{"compound": "isolated Cr adatom on Pd(100)", "method": "DFT-PBEsol", "minimum adatom–Pd distance in the ground-state adsorption geometry [Å]": 2.41, "vertical adatom height in the most favourable adsorption site, referenced to the clean surface's outermost atom [Å]": 1.40, "Bader charge in the most favourable adsorption site [e]": 0.80, "adatom spin moment magnitude (Hirshfeld) at the preferred adsorption site [Bohr magnetons]": 3.20}
{"compound": "ZrCp(NMe2)3 adsorbed on Ge(100)-(2×1), with one H on each dimer atom", "system": "associative (non-dissociative) adsorption at 0.78 nm⁻²", "method": "r2SCAN+rVV10", "remark": "at best metastable, as a reacted form is lower in r2SCAN+rVV10", "Bader charge on the adsorbate (net, positive for electron loss) [e]": 0.01, "vacuum-level change caused by the adsorbate [eV]": -0.26}